Simulation summary

amorphous Si65Al29Y6 oxynitride with 24% N by a learned potential => density 2.805 g/cm^3, number density 78.30 atoms/nm³, cation coordination number (average) 4.21
ZrO2-Al2O3-Y2O3-La2O3 glass (17.4 mol% Al2O3, 6.5 mol% Y2O3 and 5.2 mol% La2O3, balance ZrO2) by r²SCAN with HSE06's shift (remark: a learned potential made the glass) => calculated Tauc band gap 5.37 eV, refractive index at 633 nm 2.035
Al2O3/ZrO2-doped HfO2 glass (11.7 mol% Al2O3 and 8.9 mol% ZrO2) by r2SCAN meta-GGA (remark: a learned potential made the glass) => static dielectric constant 18.2
As8Ge44Se31Te17 glass by r²SCAN+rVV10 (remark: a learned potential made the glass) => density 5.014 g/cm^3, Young's modulus 29.7 GPa, average coordination number 2.97, average bond distance 2.531 Å, formation energy -0.0441 eV atom⁻¹
Al2O3-SiO2-HfO2-TiO2 glass (27.5 mol% SiO2, 24.8 mol% HfO2 and 17 mol% TiO2, balance Al2O3) by r²SCAN+rVV10 (remark: a learned potential made the glass) => density 4.408 g/cm^3, Young's modulus 125 GPa, avg. CN of cations 4.94, average bond distance 1.877 Å, formation energy -3.25 eV atom⁻¹
Ta2O5-GeO2-Al2O3 glass (44.3 mol% Ta2O5 and 8.4 mol% Al2O3, balance GeO2) by r²SCAN with HSE06's shift (remark: a learned potential made the glass) => calculated Tauc band gap 4.82 eV, refractive index at 633 nm 1.954
Ba0.1Te0.9O1.9 glass by r²SCAN+rVV10 (remark: a learned potential made the glass) => density 5.530 g/cm^3, Young's modulus 41.6 GPa, avg. CN of cations 4.63, average bond distance 2.153 Å, formation energy -1.28 eV atom⁻¹
SiO2-B2O3-Al2O3 glass (22.7 mol% B2O3 and 7.1 mol% Al2O3, balance SiO2) by r²SCAN+rVV10 (remark: a learned potential made the glass) => density 2.103 g/cm^3, Young's modulus 47.0 GPa, avg. CN of cations 3.66, average bond distance 1.562 Å, formation energy -2.83 eV atom⁻¹
SiO2-B2O3-Al2O3 glass (22 mol% B2O3 and 11.3 mol% Al2O3, balance SiO2) by r2SCAN meta-GGA (remark: a learned potential made the glass) => static dielectric constant 4.10
As23In7S70 glass by r²SCAN with HSE06's shift (remark: a learned potential made the glass; this method failed a lab check: Tauc gap, between like materials) => calculated Tauc band gap 2.12 eV
amorphous Si66Al22Ca12 oxide by r²SCAN with HSE06's shift (remark: a learned potential made the glass) => calculated Tauc band gap 6.94 eV, refractive index at 633 nm 1.514
Si0.66Ca0.34OxNy glass (N/(N+O) = 0.19) by r²SCAN+rVV10 (remark: a learned potential made the glass) => density 2.804 g/cm^3, Young's modulus 89.9 GPa, avg. CN of cations 4.69, average bond distance 1.985 Å, formation energy -2.74 eV atom⁻¹
Si0.81Ge0.19O2 glass by r²SCAN+rVV10 (remark: a learned potential made the glass) => density 2.560 g/cm^3, Young's modulus 66.1 GPa, avg. CN of cations 4.01, average bond distance 1.645 Å, formation energy -2.73 eV atom⁻¹
In2O3-GeO2-SnO2 glass (44.1 mol% GeO2 and 8.8 mol% SnO2, balance In2O3) by r2SCAN meta-GGA (remark: a learned potential made the glass) => static dielectric constant 13.6
Si0.3As0.3Se0.4 glass by r2SCAN meta-GGA (remark: a learned potential made the glass) => static dielectric constant 7.16
In2O3-Ga2O3-SnO2-SiO2 glass (24.8 mol% In2O3, 21.2 mol% Ga2O3 and 14.6 mol% SiO2, balance SnO2) by r²SCAN+rVV10 (remark: a learned potential made the glass) => density 5.902 g/cm^3, Young's modulus 113 GPa, avg. CN of cations 5.28, average bond distance 2.022 Å, formation energy -1.96 eV atom⁻¹
amorphous Si89C6N5 at 2.272 g/cm³ by r²SCAN with HSE06's shift (remark: a learned potential made the glass; this method failed a lab check: refractive index) => refractive index at 633 nm 4.206
La2O3-ZrO2-SrO glass (25.8 mol% La2O3 and 25.2 mol% SrO, balance ZrO2) by r2SCAN meta-GGA (remark: a learned potential made the glass) => static dielectric constant 22.6
Ge22Se19Te59 glass by r²SCAN with HSE06's shift (remark: a learned potential made the glass; this method failed a lab check: Tauc gap, between like materials) => calculated Tauc band gap 0.846 eV
Si0.73Y0.11Al0.1Mg0.06OxNy glass (N/(N+O) = 0.2) by r²SCAN with HSE06's shift (remark: a learned potential made the glass) => calculated Tauc band gap 5.47 eV, refractive index at 633 nm 1.697
Si0.45H0.4N0.15 glass (2.065 g/cc) by r²SCAN+rVV10 (remark: a learned potential made the glass) => Young's modulus 75.9 GPa, average bond distance 2.049 Å, formation energy -0.179 eV atom⁻¹, hydrostatic stress (compression positive) 2.9 GPa
Al0.51Y0.31Hf0.18OxNy glass (N/(N+O) = 0.24) by r²SCAN+rVV10 (remark: a learned potential made the glass) => density 5.234 g/cm^3, Young's modulus 143 GPa, avg. CN of cations 5.20, average bond distance 2.074 Å, formation energy -3.01 eV atom⁻¹
As37S40Sb23 glass by r²SCAN with HSE06's shift (remark: a learned potential made the glass; this method failed a lab check: Tauc gap, between like materials) => calculated Tauc band gap 1.12 eV
Ge0.5Si0.1Se0.4 glass by r²SCAN+rVV10 (remark: a learned potential made the glass) => density 4.552 g/cm^3, Young's modulus 42.1 GPa, average coordination number 3.19, average bond distance 2.438 Å, formation energy -0.0834 eV atom⁻¹
As37S39Se24 glass by r²SCAN+rVV10 (remark: a learned potential made the glass) => density 3.530 g/cm^3, Young's modulus 14.6 GPa, average coordination number 2.36, average bond distance 2.328 Å, formation energy -0.0444 eV atom⁻¹
HfO2-Sc2O3-La2O3 glass (16.2 mol% Sc2O3 and 13.6 mol% La2O3, balance HfO2) by r²SCAN with HSE06's shift (remark: a learned potential made the glass) => calculated Tauc band gap 5.46 eV, refractive index at 633 nm 2.087
GeO2-ZrO2-HfO2-Bi2O3 glass (21.6 mol% ZrO2, 9.3 mol% HfO2 and 3.1 mol% Bi2O3, balance GeO2) by r2SCAN meta-GGA (remark: a learned potential made the glass) => static dielectric constant 10.7
Al2O3-doped SnO2 glass (22 mol% Al2O3) by r2SCAN meta-GGA (remark: a learned potential made the glass) => static dielectric constant 12.9
amorphous Al75Y25 oxide by r²SCAN+rVV10 (remark: a learned potential made the glass) => density 3.825 g/cm^3, Young's modulus 136 GPa, avg. CN of cations 5.04, average bond distance 1.971 Å, formation energy -3.40 eV atom⁻¹
Zr0.76Mg0.24O1.76 glass by r2SCAN meta-GGA (remark: a learned potential made the glass) => static dielectric constant 22.0
amorphous La66Si19Zr15 oxide by r²SCAN+rVV10 (remark: a learned potential made the glass) => density 5.554 g/cm^3, Young's modulus 83.6 GPa, avg. CN of cations 6.34, average bond distance 2.340 Å, formation energy -3.62 eV atom⁻¹
As31Sb29Se40 glass by r²SCAN with HSE06's shift (remark: a learned potential made the glass) => refractive index at 1550 nm 3.587